First-principles data

| Compound | Space group | System | Theory | Remark | Result |
|---|---|---|---|---|---|
| SrCoAl2 | Cmcm | - | PBEsol | without LO-TO splitting | highest Γ-point phonon frequency 352 cm⁻¹ |
| Rb₄HfS₄ | I-42m | at 2 GPa | PBEsol | - | volume 35.3 Å³/atom |
| NiAu | R-3m | - | r²SCAN | - | spin polarization around the Fermi energy -72.73 % |
| Pb₅Si₈C | R3m | - | SevenNet-0 (machine-learned potential) | - | volume 23.0 Å³/atom |